Q: What does HSE06-D3//r2SCAN+rVV10 give for CF<sub>2</sub>/m-HfO<sub>2</sub>(-111) (clean surface) (0.76 intact molecules per nm²) (remark: not checked against measurements; at best metastable, as a reacted form is lower in r2SCAN+rVV10)?
A: The adsorption energy (negative if bound) is -2.03 eV.

Task: estimate the RPBE-D3//r2SCAN+rVV10 result for HfCp(NMe2)3 adsorbed on Si(111), with one H on each top Si atom (0.87 intact molecules per nm²) (remark: not checked against measurements).
Answer: adsorption energy (negative if bound) -0.57 eV

Task: estimate the RPA+rSE@PBEsol//r2SCAN+rVV10 result for ZrCl<sub>4</sub> adsorbed on α-cristobalite SiO<sub>2</sub>(101) with 2.4 × 10¹⁴ OSiMe3 and 2.4 × 10¹⁴ OH per cm² (0.61 intact molecules per nm²) (remark: not checked against measurements; distant slab atoms move, so it may depend on the cell's size; one of several forms of this termination).
Answer: adsorption energy (negative if bound) -1.04 eV

Q: What does RPBE give for MeSH adsorbed on Mo(110), with half a layer of O in threefold hollows (2×1) (coverage 0.89 per nm², intact) (remark: not checked against measurements; at best metastable, as a reacted form is lower in r2SCAN+rVV10)?
A: The adsorption energy (negative if bound) is -0.30 eV.